Calculated properties

MgAc2O4 (space group I4/mmm), neutral missing Ac atom, cell size N_atoms = 35 | LDA (remark: doubtful: the moment doesn't fit the electron count, so bands are partly filled on this k-mesh) | net spin magnetisation per cell 2.071 μ_B | maximum atom-resolved spin moment 0.190 μ_B
WSeTe (space group C2/m) | vdW-DF (remark: doubtful: it includes the strain energy of another functional's geometry) | formation energy per atom -0.12 eV per atom
Cu2HfAs2 (space group P-3m1), neutral Li interstitial, 30-atom cell | HSE12 | density of electronic states g(E) within roughly 0.4 eV on either side of the Fermi level 0.168 states/eV per atom
Cr2Pt6B, (111) surface slab, thickness ≈ 14 Å, indices referred to the ordered cell, Mo substituted for the outermost Cr | PBEsol | WF 5.47 eV
MoMn2Al (space group P4/mmm), (110) surface, 4.2 Å film | r2SCAN (remark: doubtful) | net magnetic moment μ 1.28 Bohr magnetons per atom
BaRu2O6(100) slab (space group Pbam), film 9.0 angstroms in thickness | vdW-DF-cx | density of electronic states g(E) within roughly 0.2 eV on either side of the Fermi level 0.559 states/eV per atom
TiAu2Zn2(010) slab (space group Cmcm), film 8.6 angstroms in thickness | HSE06 (remark: doubtful: it includes the strain energy of another functional's geometry) | specific surface energy 1.11 J/m2
TlO3Cl (space group R3m), neutral missing Cl atom, cell size N_atoms = 35 | PBEsol | net spin magnetisation per cell 0.999 μ_B
CoPt3(111) slab (space group Pm-3m), film 8.8 angstroms in thickness | SCAN+rVV10 | density of electronic states g(E) within roughly 0.2 eV on either side of the Fermi level 0.854 states/eV per atom | spin polarisation of the electronic states near the Fermi level -14.50 % | maximum atom-resolved spin moment 2.292 μ_B
Ca6MoO8 (space group I4/mmm) | PBEsol | density of electronic states g(E) within roughly 0.4 eV on either side of the Fermi level 0.256 states/eV per atom | spin polarisation of the electronic states near the Fermi level 96.89 % | maximum atom-resolved spin moment 1.145 μ_B
Cr2MoAu12 (space group I4/m) | r2SCAN-L | net magnetic moment μ 0.64 Bohr magnetons per atom
CaPb4TeSe4 (space group I4/m) | PET-OMat-S (machine-learned potential) | cell volume per atom 30.5 Å³ per atom
IrPtGe4, (110) surface slab, thickness ≈ 8 Å, Ru substituted for the outermost Ir | PBEsol | WF 4.71 eV
OsTlOCl4, As substituting for O in a sheet, 1/4 substitution | PBEsol | WF 6.23 eV
SrAg2Te2(10-11) slab (space group P-3m1), film 10.6 angstroms in thickness | PBEsol | electron affinity (EA) 3.24 eV
SnGe2Si9 (space group Cm), neutral F interstitial, 36-atom cell, from the pure elements | r2SCAN+SOC (remark: doubtful: it includes the strain energy of another functional's geometry) | formation enthalpy -1.72 eV
TiTaSb (space group I4/mmm), (001) surface, 14.3 Å film | PBEsol | WF 3.59 eV
LaRhP (space group I41md), (110) surface, 5.8 Å film | PBEsol | WF 3.41 eV
Ta5GaSi2 (space group I4/mcm), neutral antisite Si on the Ga sublattice, cell size N_atoms = 32 | HSE06 | density of electronic states g(E) within roughly 0.4 eV on either side of the Fermi level 0.227 states/eV per atom
Cu2CdSnS2Se2 (space group Fmm2), Pb substituting for Sn, 1/4 substitution | r2SCAN | substitutional energy 0.66 eV
NaZr2VF11 (space group C2/m) | LC-ωPBE (remark: doubtful) | calculated widest band gap in the vicinity of the Fermi level 9.030 eV
Sc3Hf4Zr4 (space group Immm), (001) surface, 17.4 Å film | PBEsol | density of electronic states g(E) within roughly 0.2 eV on either side of the Fermi level 1.333 states/eV per atom
Ag6Cu5Al (space group Amm2), neutral B at an interstitial site, cell size N_atoms = 36 | HISS | density of electronic states g(E) within roughly 0.4 eV on either side of the Fermi level 0.230 states/eV per atom
Fr4OCl2, (100) surface slab, thickness ≈ 14 Å, indices referred to the ordered cell, Rb substituted for the outermost Fr | HSE06 | calculated E_gap 1.35 eV